{"formula": "CuAgAl₂C₂O₂Cl₈", "sg": "P1, triclinic", "case": "-0.75% axial strain in the [010] direction", "xc": "r2SCAN+D3(BJ)", "volume [Å³ per atom]": 23.6}